Formula  Theory  Remark  Result
hexagonal Sr(10-10) grown on cubic HfN(100)  r²SCAN+rVV10  -  work of separation W_sep 0.920 J m-2; shortest interatomic distance across the interface 2.80 angstrom; V_CPD 0.426 eV
hexagonal MoS2(0001) grown on M'-GdTaO4(001)  r²SCAN+rVV10  -  work of separation W_sep 0.349 J m-2; shortest interatomic distance across the interface 2.96 angstrom; interface dipole -0.146 eV
hexagonal Co(0001) grown on cubic Li3Sb(111)  r²SCAN+rVV10  this method failed a lab check: work of separation  work of separation W_sep 1.29 J m-2
rutile IrO2(100) grown on trirutile MgSb2O6(100)  r²SCAN+rVV10  this method failed a lab check: work of separation  work of separation W_sep 3.97 J m-2
scheelite CaWO4(001) grown on chalcopyrite CuBS2(101)  r²SCAN+rVV10  -  work of separation W_sep 0.571 J m-2; shortest interatomic distance across the interface 1.97 angstrom; interface dipole -0.428 eV
cubic LiBr(110) grown on hexagonal AlN(11-20)  r²SCAN+rVV10  -  work of separation W_sep 0.860 J m-2; shortest interatomic distance across the interface 1.91 angstrom; interface dipole -0.360 eV
2L-ZrGeTe  r²SCAN+rVV10  this method failed a lab check: work of separation  ideal work of separation 0.479 J m-2
trigonal Sc2C(01-11) grown on tetragonal WSi2(001)  r²SCAN+rVV10  -  work of separation W_sep 3.71 J m-2; shortest interatomic distance across the interface 1.81 angstrom; V_CPD -1.42 eV
P63/mmc NbSe2(0001) on Cmc21 MoP2(010)  r²SCAN+rVV10  -  work of separation W_sep 0.427 J m-2; shortest interatomic distance across the interface 2.89 angstrom; V_CPD 0.877 eV
cubic AgBr(100) grown on cubic BaSnO3(100), fit 2  r²SCAN+rVV10  -  work of separation W_sep 0.909 J m-2; shortest interatomic distance across the interface 2.63 angstrom; interface dipole 1.19 eV
Fm-3m ZrN(100) on Pmmn CuTe(001)  r²SCAN+rVV10  -  work of separation W_sep 1.30 J m-2; shortest interatomic distance across the interface 3.02 angstrom; V_CPD -2.55 eV
cubic TiN(100) grown on orthorhombic PtGe(001)  r²SCAN+rVV10  -  work of separation W_sep 1.30 J m-2; shortest interatomic distance across the interface 2.00 angstrom; V_CPD -1.87 eV
trigonal Ta2C(0001) grown on bcc Ta(111)  r²SCAN+rVV10  -  work of separation W_sep 4.56 J m-2; shortest interatomic distance across the interface 2.59 angstrom; V_CPD 1.11 eV
orthorhombic CaCl2(010) grown on cubic PbS(100)  r²SCAN+rVV10  -  work of separation W_sep 0.348 J m-2; shortest interatomic distance across the interface 2.82 angstrom; interface dipole 1.60 eV
quartz-structured SiO2(0001)–TiN(001) interface  r²SCAN+rVV10  this method failed a lab check: a work of adhesion's change between two substrates  work of separation W_sep 0.350 J m-2; Wad (capped at 2γ_metal) 0.349 J m-2; contact angle (CA) 144 °
P-6m2 WN(0001) on P-3m1 Ta2C(0001), fit 3  r²SCAN+rVV10  -  work of separation W_sep 6.57 J m-2; shortest interatomic distance across the interface 2.64 angstrom; V_CPD 0.420 eV